Compound  Symmetry  Case  Theory  Remark  Result
InGaSb2  P-4m2  under +5.4% shear between [110] and [001]  SOGGA  without LO-TO splitting  maximum zone-center phonon frequency (no LO-TO splitting) 210 cm⁻¹
BaZnGa  P6_3/mmc  -  r2SCAN  without LO-TO splitting  maximum zone-center phonon frequency (no LO-TO splitting) 178 cm⁻¹
Zr2GaSb3  P-4m2  under +2.4% shear between [100] and [001]  PBEsol  -  softest optical mode frequency at q = 0 (negative if unstable) 86.25 cm⁻¹
Tl2Ga2AlN5  R3m  -  PET-OMAD-S (machine-learned potential)  -  volume per atom 13.4 Å³/atom
LaTiRh2Zn  I-4m2  -  r2SCAN  -  softest optical mode frequency at q = 0 (negative if unstable) 86.87 cm⁻¹
Ti3ZnAlIn  I4/mmm  -  LDA  -  E_form -0.30 eV/atom
Cs2PbSeSO8  R3m  -  TM  -  volume per atom 16.9 Å³/atom
TaVPt6  Cmmm  -  PBEsol  -  net magnetization 0.08 μB/atom